{"formula": "In3AuSn", "sg": "Cm", "xc": "MACE-MPA-0 (machine-learned potential)", "volume [Å³/atom]": 25.5}
{"formula": "silver tungsten oxide Ag4WO4", "sg": "I4/mmm, no. 139", "xc": "PET-OMat-S (machine-learned potential)", "shear modulus (Hill average) [GPa]": 12.97, "Young's modulus (Hill average) [GPa]": 37.21, "elastic constant C11 [GPa]": 140.9, "elastic constant C12 [GPa]": 104.5, "elastic constant C13 [GPa]": 69.16, "elastic constant C33 [GPa]": 111.8}
{"formula": "InSn intermetallic", "sg": "C2/m, no. 12", "case": "(010)-oriented surface, 9.9 Å thick", "xc": "PBEsol", "mean distance to the nearest neighbour [Å]": 3.139, "distance between the film's outermost nuclei [Å]": 7.845, "shortest distance between two atoms [Å]": 3.090}
{"formula": "CSi2", "sg": "P3m1", "case": "neutral C vacancy (site 2 of 2), 24-atom cell, Si-rich", "xc": "MACE-MPA-0 (machine-learned potential)", "formation energy [eV]": 2.28}
{"formula": "α-zirconium", "sg": "P63/mmc, no. 194", "case": "neutral zirconium vacancy, pure-element reservoirs, 36-atom supercell", "xc": "PBEsol", "formation energy [eV]": 2.12, "measured": "Zr (β (bcc), Im-3m): vacancy formation energy 1.75 eV"}
{"formula": "Al2InB3N6", "sg": "Cm, no. 8", "xc": "PBEsol", "energy of mixing from AlBN2 and InBN2 in the Cm structure [meV/atom]": 2.998}
{"formula": "PdNiGeSi", "sg": "Pmc21", "xc": "PBE", "volume [Å³/atom]": 14.4}
{"formula": "zinc-blende gallium bismuthide", "sg": "F-43m, no. 216", "xc": "vdW-DF-cx", "density of states within about 0.2 eV of the Fermi level [states/eV per atom]": 0.103}